MACE-MPA-0 (machine-learned potential) gives Sc₂S₃ (space group Pbcn, #60) a V/N of 20.5 Å³/atom.
WC gives Rb₄SSe (space group P4/mmm, #123) (-1% biaxial strain parallel to (001)) (remark: without LO-TO splitting) a highest phonon wavenumber at q = 0 (without LO–TO splitting) of 162 cm-1.
DFT-r2SCAN predicts that Ti₅Cu (space group Cmmm, #65) has a heat of formation of 0.04 eV per atom.
rev-vdW-DF2 predicts that WSTe (space group R3m, #160) (at 1 GPa) has a V/N of 21.0 Å³/atom.